Calculations on NaBaIn$_2$GaP$_4$ [P$\bar{4}$2m] ([001] axis strained by -4.5%, remaining dimensions unchanged) with DFT (PBE) yield a mean distance to the nearest neighbour of 2.604 Å, a shortest distance from Na to its first shell of neighbours of 2.540 Å and a longest distance from Na to its first shell of neighbours of 2.540 Å.

Calculations on HfZr$_2$N$_3$ [P$\bar{3}$m1] ([11$\bar{2}$0] axis strained by +1%, remaining dimensions unchanged) with r2SCAN meta-GGA yield a mean distance to the nearest neighbour of 2.275 Å, a shortest distance from N to its first shell of neighbours of 2.259 Å and a longest distance from N to its first shell of neighbours of 2.313 Å.